DFT results

Sb substituting for Ru at the (10-12) coherent twin boundary in ruthenium metal (P63/mmc) was studied in RPBE on r2SCAN geometries (remark: not checked against measurements; the reference site may not be converged), where its E_seg at the tighter in-plane site of the fault, negative for binding equals -0.261 eV and its ΔE_seg (most favorable site near the fault, negative = segregation favored) equals -0.398 eV.
Within PBEsol on rescaled r2SCAN geometries (VASP), Zn on Ga's site at the coherent twin boundary on (111) in GaAs (F-43m) (a rotation twin, charge -1) (remark: not checked against measurements; uncertain by about 0.005 eV from the potential step across the fault) is found to have a dopant segregation energy at the site closest to the fault plane, taken from the side of the polar fault with the lower dopant energy, negative values meaning segregation is favored of 0.008 eV and a dopant segregation energy at the most favorable site near the fault, taken from the side of the polar fault with the lower dopant energy, negative values meaning segregation is favored of 0.000 eV.
Ga in place of one Si atom 3.0 Å below the Co/Si-terminated CoSi(100) surface was studied in r2SCAN+rVV10 on rescaled rev-vdW-DF2 geometries (remark: the same calculation in rev-vdW-DF2 missed its lab check on pure metals; the slab may have a lower magnetic state), where its ΔE_seg (this site minus the equivalent site at 4.4 Å depth) equals 0.01 eV.
Within r2SCAN, N substituting for Si at an extrinsic stacking fault (ESF) on (111) in silicon carbide (F-43m) (charge state +1) (remark: not checked against measurements) is found to have a dopant segregation energy at the site closest to the fault plane, taken from the side of the polar fault with the lower dopant energy, negative values meaning segregation is favored of 0.147 eV and a dopant segregation energy at the most favorable site near the fault, taken from the side of the polar fault with the lower dopant energy, negative values meaning segregation is favored of 0.002 eV.
Zn substituting for Cu at the (111) coherent twin boundary in copper (Fm-3m) was studied in r2SCAN (remark: not checked against measurements), where its segregation energy at the site closest to the fault plane (negative = bound) equals -0.023 eV.
substitutional P at a top-layer Ni site of the Ni-terminated δ-Ni2Si(100) surface (lattice parameters b < a < c) was studied in r2SCAN+rVV10 on rescaled rev-vdW-DF2 geometries (remark: the same calculation in rev-vdW-DF2 missed its lab check on pure metals; metastable, as the impurity lies lower away from the site), where its ΔE_seg (this site minus the equivalent site at 4.4 Å depth) equals -2.72 eV.
Al_Ni in NiSi2(111) (Si-terminated, site depth 0.7 Å) was studied in RPBE on rescaled rev-vdW-DF2 geometries (remark: the same calculation in rev-vdW-DF2 missed its lab check on pure metals; reference state: metastable, as a structure with a displaced host atom lies lower), where its ΔE_seg (this site minus the equivalent site at 3.8 Å depth) equals -0.83 eV.
Within PBEsol on r2SCAN geometries, P on O's site at the prismatic stacking fault on (11-20) in ZnO (P63mc) (with a shift of 1/2[1-101], charge -1) (remark: not checked against measurements) is found to have a segregation energy at the site closest to the fault plane (negative = bound) of -0.234 eV.
Within r2SCAN (VASP), yttrium replacing aluminum at the intrinsic stacking fault on the (111) plane in aluminum (Fm-3m) (remark: not checked against measurements) is found to have a segregation energy at the site closest to the fault plane (negative = bound) of -0.310 eV.
Cu substituting for W at the unstable stacking fault for 1/2[11-1] slip on (112) in tungsten (Im-3m) was studied in RPBE on r2SCAN geometries (remark: not checked against measurements; the reference site may not be converged), where its segregation energy at the site closest to the fault plane (negative = bound) equals -0.939 eV.
Rh substituting for Mo at the unstable stacking fault for 1/2[1-11] slip on (110) in molybdenum (Im-3m) was studied in PBEsol on r2SCAN geometries (remark: not checked against measurements), where its segregation energy at the site closest to the fault plane (negative = bound) equals -0.783 eV.
Within HSE06 on r2SCAN geometries, Zn solute atom at an Ga lattice site near the I1 SF on (0001) of gallium(III) nitride (P63mc) (charge state -1) (remark: not checked against measurements) is found to have a dopant segregation energy at the site closest to the fault plane, taken from the side of the polar fault with the lower dopant energy, negative values meaning segregation is favored of 0.075 eV and a dopant segregation energy at the most favorable site near the fault, taken from the side of the polar fault with the lower dopant energy, negative values meaning segregation is favored of -0.004 eV.
Co on Al's site at the superlattice intrinsic stacking fault on (111) in Al3Sc (Pm-3m) (with a shift of 1/3[-1-12]) was studied in RPBE on r2SCAN geometries (remark: not checked against measurements; this method finds another magnetic state), where its segregation energy at the site closest to the fault plane (negative = bound) equals -0.255 eV.
Within r2SCAN, Ta substituting for Al at the (112) antiphase boundary in nickel monoaluminide (Pm-3m) (1/2[11-1] translation across the fault plane) (remark: not checked against measurements) is found to have a segregation energy at the site closest to the fault plane (negative = bound) of -0.330 eV.
Substitutional F solute on the S site at the (0001) deformation fault (I2) in cadmium(II) sulfide (P63mc) (charge state +1) was studied in HSE06 on r2SCAN geometries (remark: not checked against measurements), where its dopant segregation energy at the site closest to the fault plane, taken from the side of the polar fault with the lower dopant energy, negative values meaning segregation is favored equals 0.040 eV and its dopant segregation energy at the most favorable site near the fault, taken from the side of the polar fault with the lower dopant energy, negative values meaning segregation is favored equals 0.000 eV.
Mn substituting for Pt at the (111) coherent twin boundary in platinum (Fm-3m) was studied in r2SCAN (remark: not checked against measurements), where its segregation energy at the site closest to the fault plane (negative = bound) equals 0.036 eV and its ΔE_seg (most favorable site near the fault, negative = segregation favored) equals -0.025 eV.
Rhodium replacing silver at the intrinsic stacking fault on the (111) plane in elemental silver (Fm-3m) was studied in PBEsol on r2SCAN geometries (remark: not checked against measurements), where its segregation energy at the site closest to the fault plane (negative = bound) equals 0.055 eV and its ΔE_seg (most favorable site near the fault, negative = segregation favored) equals 0.001 eV.
Tellurium replacing phosphorus at the intrinsic stacking fault on the (111) plane in indium(III) phosphide (F-43m) (charge state +1) was studied in PBEsol on rescaled r2SCAN geometries (VASP) (remark: not checked against measurements; uncertain by about 0.005 eV from the potential step across the fault), where its dopant segregation energy at the site closest to the fault plane, taken from the side of the polar fault with the lower dopant energy, negative values meaning segregation is favored equals 0.005 eV and its dopant segregation energy at the most favorable site near the fault, taken from the side of the polar fault with the lower dopant energy, negative values meaning segregation is favored equals -0.007 eV.
Within PBEsol on r2SCAN geometries, Li interstitial at the (111) CTB in boron nitride (F-43m) (rotational twin, defect charge q = +1) (remark: not checked against measurements) is found to have a minimum segregation energy over sites in the planar fault, for the side of the polar fault on which the defect has the lower energy, negative if bound to the fault of -0.635 eV.
As on Ge's site at the I3 (T2) stacking fault on (0001) in Ge (P63/mmc) (charge +1) was studied in r2SCAN (VASP) (remark: not checked against measurements), where its segregation energy at the site closest to the fault plane (negative = bound) equals -0.003 eV.
a single Mo-for-Ti substitution in the uppermost atomic plane of Ti(0001) was studied in rev-vdW-DF2 (remark: this method missed its lab check on pure metals; magnetic, but relaxed without spin; reference state: run without spin, though it may be magnetic), where its ΔE_seg (this site minus the equivalent site at 4.5 Å depth) equals -0.14 eV.